HfMoSe8Ti2 (Cm, monoclinic) by HSE06 (remark: doubtful: it includes the strain energy of another functional's geometry) -> formation energy -1.0 eV per atom
FO3Sr2Y (P4/nmm, tetragonal) by SevenNet-0+D3(BJ) (machine-learned potential) -> formation energy -3.3 eV per atom